{"formula": "La3ReO6Cl3", "sg": "P63/m", "xc": "r2SCAN+rVV10", "largest atomic moment [μB]": 0.46, "magnetisation [T]": 0.00, "lead of parallel spins over the best other order [meV per magnetic atom]": -3}
{"formula": "Si1 Ti3", "sg": "#86", "xc": "r2SCAN", "largest atomic moment [μB]": 0.60, "magnetisation [T]": 0.00, "size of the spin polarisation at Fermi level [%]": 0.00, "lead of parallel spins over the best other order [meV per magnetic atom]": -19}
{"formula": "orthorhombic CoSe2", "sg": "Pnnm", "xc": "r2SCAN+rVV10", "largest atomic moment [μB]": 1.11, "magnetisation [T]": 0.23, "size of the spin polarisation at Fermi level [%]": 100, "lead of parallel spins over the best other order [meV per magnetic atom]": 70}
{"formula": "Ge2 I24 Mn13", "sg": "#147", "xc": "r2SCANh", "remark": "the magnetic order is undecided", "largest atomic moment [μB]": 4.60, "magnetisation [T]": 0.42}
{"formula": "Cs1 Gd1 Ru4 Si4", "sg": "#123", "xc": "r2SCAN", "remark": "the magnetic order is undecided", "largest atomic moment [μB]": 7.05, "magnetisation [T]": 0.00, "size of the spin polarisation at Fermi level [%]": 0.00, "lead of parallel spins over the best other order [meV per magnetic atom]": -1}
{"formula": "Ge6 Os7 Sc4", "sg": "#229", "xc": "r2SCAN", "largest atomic moment [μB]": 0.17, "magnetisation [T]": 0.05, "size of the spin polarisation at Fermi level [%]": 12}
{"formula": "Li16Ni4SiO4(PO4)7", "sg": "P1", "xc": "r2SCAN+U", "remark": "the magnetic order is undecided", "largest atomic moment [μB]": 1.93, "magnetisation [T]": 0.16, "lead of parallel spins over the best other order [meV per magnetic atom]": 0.0}
{"formula": "B4 Co4 Nd1", "sg": "#86", "xc": "r2SCAN", "remark": "4f moments left out; the magnetic order is undecided", "largest atomic moment [μB]": 0.57, "magnetisation [T]": 0.00, "size of the spin polarisation at Fermi level [%]": 0.00, "lead of parallel spins over the best other order [meV per magnetic atom]": -3}